Computed values

r²SCAN+rVV10 with HSE06 band edges predicts that P4_2/n Hf3Ge (110) on a P6_3/mmc WS2 (0001) substrate (remark: this method failed a lab check: a barrier's change between two metals on one substrate) has an n-type Schottky barrier height of 0.60 eV and a p-type Schottky barrier height of 0.90 eV. r²SCAN with HSE06 band edges predicts that IrO2 on β-Ga2O3 (001) (remark: this method failed its lab check) has an n-type Schottky barrier height of 1.67 eV and a p-type Schottky barrier height of 2.52 eV. r²SCAN+rVV10 with HSE06 band edges predicts that a Ru (0001) contact to monolayer α-In2Se3 (octahedral In down) (remark: this method failed a lab check: a barrier's change between two contacts, against spectra) has an n-type Schottky barrier height of -0.319 eV and a p-type Schottky barrier height of 1.857 eV. r²SCAN with HSE06 band edges predicts that PdGe on ZnO (10-10) (remark: this method failed its lab check) has an n-type Schottky barrier height of 0.20 eV and a p-type Schottky barrier height of 2.30 eV. r²SCAN with HSE06 band edges predicts that Ni4B3 on GaAs(110) (remark: this method failed its lab check) has an n-type Schottky barrier height of 0.53 eV and a p-type Schottky barrier height of 0.69 eV. r²SCAN+rVV10 with HSE06 band edges predicts that Pm-3n Nb3Ge (110) on a F-43m InAs (110) substrate (remark: this method failed a lab check: a barrier's change between two metals on one substrate) has an n-type Schottky barrier height of -0.10 eV and a p-type Schottky barrier height of 0.39 eV. r²SCAN with HSE06 band edges gives La3Sn7 on ZnO(10-10) (remark: this method failed its lab check) an n-type Schottky barrier height of -0.06 eV and a p-type Schottky barrier height of 2.56 eV. r²SCAN+rVV10 with HSE06 band edges gives P6/mmm YSi2 (10-10) on a Pnma CaSnO3 (010) substrate (remark: this method failed a lab check: a barrier's change between two metals on one substrate) an n-type Schottky barrier height of 0.63 eV and a p-type Schottky barrier height of 3.58 eV.